Calculated properties

* Th₇Pt₃ (P6₃mc): DFT (r2SCAN) crystal density 12.96 g/cm³, energy above the lowest-energy combination of other phases -12 meV/atom, cohesive energy (E_coh) 6.66 eV per atom, Fermi-level density of states 1.12 per eV per atom
* LiNiSb (F4̄3m): DFT (r2SCAN) crystal density 6.17 g/cm³, energy above the lowest-energy combination of other phases 83 meV/atom, cohesive energy (E_coh) 3.29 eV per atom, Fermi-level density of states 0.54 per eV per atom
* β-sulfur trioxide: r²SCAN+rVV10 crystal density 2.48 g/cm³, cohesive energy (E_coh) 4.04 eV per atom [experiment: density = 2.42 g/cm³ (asbestos-like form); SO3 (phase not stated): cohesive energy = 1480.8 kJ/mol (298 K)]
* Ca₂PtAl (Amm2): DFT (r2SCAN) crystal density 4.88 g/cm³, energy above the lowest-energy combination of other phases 74 meV/atom, cohesive energy (E_coh) 4.08 eV per atom, Fermi-level density of states 0.51 per eV per atom
* Cs2HgZnF6 (Fm-3m): r²SCAN+rVV10 crystal density 6.46 g/cm³, energy above the lowest-energy combination of other phases -4 meV/atom, cohesive energy (E_coh) 3.46 eV per atom
* marcasite-type RuAs2 (Pnnm): DFT-PBE crystal density 8.09 g/cm³, energy above the lowest-energy combination of other phases -126 meV/atom, cohesive energy (E_coh) 4.61 eV per atom [experiment: density = 8.364 g/cm³ (loellingite, 298 K)]
* TaOsSi (F4̄3m): DFT (r2SCAN) crystal density 12.71 g/cm³, energy above the lowest-energy combination of other phases 310 meV/atom, cohesive energy (E_coh) 7.21 eV per atom, Fermi-level density of states 1.16 per eV per atom
* LiCo₂SnO₆ (C2/m): DFT-PBE crystal density 4.73 g/cm³, energy above the lowest-energy combination of other phases 103 meV/atom, cohesive energy (E_coh) 4.63 eV per atom, Fermi-level density of states 0.53 per eV per atom
* Be3SiB2 (Pn-3m), no spin: DFT (r2SCAN) crystal density 2.49 g/cm³, cohesive energy (E_coh) 4.76 eV per atom, Fermi-level density of states 0.055 per eV per atom
* La₃Si₂ (P4/mbm): DFT (r2SCAN) crystal density 5.55 g/cm³, energy above the lowest-energy combination of other phases 12 meV/atom, cohesive energy (E_coh) 4.93 eV per atom, Fermi-level density of states 0.80 per eV per atom [experiment: density = 5.633 g/cm³ (X-ray)]
* LiNi₂O₄ (Imma): DFT (r2SCAN) crystal density 4.85 g/cm³, energy above the lowest-energy combination of other phases -48 meV/atom, cohesive energy (E_coh) 4.52 eV per atom
* Na₂TiO₂S (C2/c): DFT (r2SCAN) crystal density 2.56 g/cm³, energy above the lowest-energy combination of other phases 25 meV/atom, cohesive energy (E_coh) 4.87 eV per atom
* kagome Fe₃Sn₂: DFT-PBE crystal density 8.28 g/cm³, energy above the lowest-energy combination of other phases 9 meV/atom, cohesive energy (E_coh) 4.21 eV per atom, Fermi-level density of states 0.41 per eV per atom
* Ba3FeN3 (P63/m): DFT (r2SCAN) crystal density 5.38 g/cm³
* K₂Ag₄Cr₃O₁₂ (P1): r²SCAN+U crystal density 4.44 g/cm³, energy above the lowest-energy combination of other phases 20 meV/atom
* Cs₂InCl₅ (Pnma): r²SCAN+rVV10 crystal density 3.72 g/cm³, energy above the lowest-energy combination of other phases 3 meV/atom, cohesive energy (E_coh) 3.34 eV per atom
* NbSeI (F4̄3m): rev-vdW-DF2 crystal density 6.30 g/cm³
* PtIn₄ (P4/mmm): DFT (r2SCAN) crystal density 8.74 g/cm³, cohesive energy (E_coh) 3.38 eV per atom, Fermi-level density of states 0.43 per eV per atom
* K₂Ra₂V₃F₁₂ (I4/mmm): r²SCAN+rVV10 crystal density 5.35 g/cm³, energy above the lowest-energy combination of other phases -9 meV/atom, cohesive energy (E_coh) 5.06 eV per atom
* Ti2NbSi6 (Fddd): DFT (r2SCAN) crystal density 4.65 g/cm³, energy above the lowest-energy combination of other phases 9 meV/atom, cohesive energy (E_coh) 5.40 eV per atom, Fermi-level density of states 0.20 per eV per atom
* Ta₄C₂N (P6₃/mmc): DFT (r2SCAN) crystal density 14.70 g/cm³, energy above the lowest-energy combination of other phases 80 meV/atom, cohesive energy (E_coh) 8.22 eV per atom, Fermi-level density of states 0.29 per eV per atom
* V₄SiB₄ (Immm): DFT-PBE crystal density 5.39 g/cm³, energy above the lowest-energy combination of other phases 96 meV/atom, cohesive energy (E_coh) 6.36 eV per atom, Fermi-level density of states 0.82 per eV per atom
* Ca₂(OH)₄·3H₂O (C2): DFT (r2SCAN) crystal density 1.92 g/cm³, energy above the lowest-energy combination of other phases 15 meV/atom, cohesive energy (E_coh) 4.04 eV per atom
* tantalum borate (TaBO₄) (I4₁/a): DFT (r2SCAN) crystal density 8.71 g/cm³, energy above the lowest-energy combination of other phases 208 meV/atom, cohesive energy (E_coh) 6.97 eV per atom [experiment: TaBO4 (behierite, I41/amd): density = 7.86 g/cm³]